Computed values

- SiH3CH3(ads) → SiH2CH3(ads) + H(ads) on Si-terminated PtSi(011) (axes b < a < c): RPBE//rev-vdW-DF2 (remark: the reactant is unbound in this method, so this means little) activation energy from the adsorbed reactant 0.42 eV
- a-InGaZnO4 cooled at a rate of 3 × 10¹² K/s, O atom (neighbours Ga at 1.82 Å (which has 3 O), In at 2.13 Å (5 O), In at 2.19 Å (6 O); 2.79 Å from the defect) at an O vacancy (charge +1; the missing O was bonded to 1 In and 2 Ga; nearest metals Ga at 1.8 Å, Ga at 2.0 Å, In at 2.5 Å, In at 3.2 Å and Ga at 3.7 Å): LAK on r2SCAN geometries (remark: not checked against measurements; a learned potential made the glass; this form is never the stable one in HSE06) one-third of the trace of the ¹⁷O hyperfine tensor -28.8 MHz, ¹⁷O hyperfine tensor eigenvalue closest to zero -12.4 MHz, intermediate-magnitude ¹⁷O A-tensor principal component -13.1 MHz, ¹⁷O HFC tensor principal value of greatest magnitude -61.0 MHz
- the gas-phase ligand exchange MoCl5 + SiH3N(CH3)2 → Mo(N(CH3)2)Cl4 + SiH3Cl: r2SCAN-D4//ωB97X-D3(BJ) (remark: not checked against measurements) H(TS) − H(separated reactants) at 298 K on the doublet (S = 1/2) surface 6.2 kJ/mol
- N,N'-dimethylacetamidinate adlayer on the (10-15) surface of ruthenium, 1.69 nm² cell, Me-amd: N,N'-dimethylacetamidinate: rev-vdW-DF2 WF at 4.1 per nm² 2.44 eV, mean net charge per adsorbate from Bader analysis, coverage 4.1 per nm² -0.53 e
- F-terminated amorphous Al2O3 (7.2 F nm⁻²), surface F atom (bonded to Al, and to Al of the adsorbate; 0.4 Å above the adsorbate-free surface's top heavy atom) beside intact adsorbed AlEt3, at a coverage of 0.90/nm²: r2SCAN+rVV10 (remark: one small patch, and a learned potential made the glass; the surface is metastable, as it has a lower form; partly dissociated, with a bond stretched by over 18%; a bond of the surface opens) d_F-Al 1.77 angstrom, surface–adsorbate F–Al bond length 1.82 angstrom
- nitrided SiO2 film on the polar 4H-SiC surfaces, C atom (bonded to 4 Si at 1.85 to 2.00 Å; 2.0 Å from the defect's centre; 1.3 Å into the 4H-SiC from the interface at the Si face (0001) of 4H-SiC) at a Si dangling bond (backed by three C) (charge -1; 0.5 Å into the 4H-SiC from the interface at the Si face (0001) of 4H-SiC) in a stack: PBEsol ΔSCF on HSE06 geometries (remark: atoms' shifts narrowly missed their lab check; one small model of the interface) C 1s XPS chemical shift from the mean binding energy in the defect-free 4H-SiC interior -0.67 eV, carbon 1s chemical shift excluding final-state screening, referred to the average photoemission line inside the defect-free SiC (4H polytype) -0.65 eV, final-state contribution to the C 1s core-level shift relative to the mean line inside defect-free 4H-SiC -0.02 eV
- acetylacetonate dissociation into CH3CCHC(CH3)O and O on the Al/Sc-terminated (111) surface of Al3Sc, acac: acetylacetonate: harmonic transition-state theory on optB88-vdW//rev-vdW-DF2 (remark: the same calculation in rev-vdW-DF2 missed its lab check on barriers) log10(kf/s⁻¹) at 200 °C 10.0, log10(kf/s⁻¹) at 300 °C 10.4, log10(kf/s⁻¹) at 400 °C 10.7, log10(k_rev/s⁻¹) at 300 °C, per site at unit coverages -4.5
- C54 TiSi2(001) with 8.3 O atoms per nm², deposited at random and annealed, mean of 2 samples, 157 Å² surface cell, with a the shortest axis and c the longest: r2SCAN (remark: the bare face reconstructs in this cell) mean Si-O nearest-neighbour distance for bonds between added atoms and the substrate 1.75 angstrom, mean Ti-O nearest-neighbour distance for bonds between added atoms and the substrate 2.12 angstrom